Task: estimate the HSE06 result for Ca1 Li1 P1 (P4/nmm).
Answer: calculated minimum direct energy gap 1.85 eV

Task: estimate the r2SCAN+rVV10 result for ScIn2Se2 (R-3m).
Answer: heat of formation -1.01 eV atom⁻¹

Task: estimate the optB86b-vdW result for Ta2TcSbS6 (C2/m) (no spin).
Answer: heat of formation -0.95 eV atom⁻¹

Task: estimate the r2SCAN+rVV10 result for HoAgSb2 (P4/nmm).
Answer: largest plasma energy ħω_p along any direction 5.61 eV and range of the plasma energy ħω_p over all directions (highest minus lowest) 3.33 eV

Task: estimate the r2SCAN result for C2 Re1 Sc1 (R3m).
Answer: volumetric mass density 9.74 g/cm³, energy relative to competing phases 60 meV atom⁻¹, cohesive energy 7.09 eV atom⁻¹ and electronic density of states at the Fermi level N(E_F) 0.05 per eV per atom

Q: What does PBEsol, at 300 K with vibrations give for Zr3NiO (Cmcm)?
A: The PBEsol volume at room temperature including vibrational effects is 15.76 Å3/atom.

Task: estimate the PBE result for TiTa2 (I4/mmm).
Answer: average volume per atom 17.9 Å3/atom

Task: estimate the r2SCAN result for cubic CaSnO₃.
Answer: heat of formation -2.33 eV atom⁻¹

Q: What does r2SCAN give for C2 N4 Th1 (I4/mcm)?
A: The electronic part of the relative permittivity (ε_el) is 4.83.

Task: estimate the DD-RSH-CAM with spin-orbit coupling result for Ga2 S3 (Imm2).
Answer: calculated smallest vertical gap relative to the band gap E_g, both from DD-RSH-CAM 0.13 eV

Q: What does r2SCAN give for Al1 Cs2 F6 Tl1 (Fm-3m)?
A: The average volume per atom is 18.5 Å3/atom.

Task: estimate the the Bethe-Salpeter equation (on r2SCAN's bands) result for Be1 Cl4 Li2 (I-4) (gap: G0W0).
Answer: BSE binding energy of the lowest singlet exciton 1.265 eV, energy separation from S_1 to the first bright excitonic state 0.000 meV, total oscillator strength of the lowest bright exciton 1.65 per nm³ and singlet–triplet energy gap ΔE_ST 275.9 meV